r2SCAN predicts that Sn substituting for Ni at the (110) twin boundary in MnP-type NiSi (substituting for Ni 2.7 Å from the boundary plane, one solute atom per 0.68 nm²) (remark: not checked against measurements) has a segregation energy from a substitutional site in bulk NiSi (negative if bound) of -0.30 eV. DD-PBE0 on r2SCAN+rVV10 geometries gives anatase TiO2 with 1 Bi for Ti and 1 Ta for Ti in 8 formula units (lowest arrangement found, stress-free, space group P1) (remark: not checked against measurements) a computed band gap of 2.83 eV.